Simulation summary

DFT-HSE06 run on Ag2CdSnTe4 (#7) finished: computed least direct gap = 0.85 eV
r2SCAN, from the optical spectrum run on Zr4C3Cl2 (#164) finished: plasma energy of the free electrons = 2.98 eV
DFT-r2SCAN run on Lu2O3 (R-3c), (11-23) surface finished: surface energy = 1.68 J/m²
DFT-r2SCAN run on LiGa2Al3O8 (#212) finished: shear modulus = 117 GPa, Young's modulus = 296 GPa
DFT-r2SCAN run on Hf4IrPt3Sn4 (P-43m), (100) surface finished: surface energy = 1.81 J/m²
DFT-r2SCAN run on LLF (#62) finished: shear modulus = 40 GPa, Young's modulus = 93 GPa
r2SCAN+U run on CrHfSbO6 (#102) finished: shear modulus = 110 GPa, Young's modulus = 282 GPa
MPB, on r2SCAN+rVV10 with the gap of HSE06 run on 4H-SiC (P63mc) finished: shortest wavelength at which a waveguide's dispersion is anomalous = 491 nm
DFT-PBEsol run on Li6Os8Rh7 (P-3m1) finished: shear modulus = 85 GPa, Young's modulus = 220 GPa
DFT-r2SCAN run on ZnBe3Te4 (#24) finished: density = 5.20 g/cm³, energy above competing phases = 13 meV/atom, cohesive energy = 3.22 eV/atom
PBEsol+DMFT at 600 K with no U on the anions, paramagnetic, at long wavelengths run on Ba2Mn2TiSi2O9(PO4) (#2) finished: long-wave refractive index by DMFT = 1.94
DFT-r2SCAN run on scandium niobate (#109) (remark: without LO-TO splitting) finished: highest zone-center phonon = 822 cm⁻¹